DFT results

| compound | case | method | d(Al_ads–Ni_surf), shortest [Å] | shortest adsorbate-surface Al-Al bond length [Å] | d(O_ads–Al_surf), shortest [Å] | d(N_ads–Al_surf), shortest [Å] | length of the longest Al-C bond within the adsorbed species [Å] | maximum C-C bond length within the adsorbate [Å] |
|---|---|---|---|---|---|---|---|---|
| Al(dmap)(CH3)2 adsorbed on Al/Ni-terminated NiAl(110) | dmap: 1-dimethylamino-2-propoxide | rev-vdW-DF2 | 2.58 | 2.92 | 1.87 | 2.26 | 1.99 | 1.54 |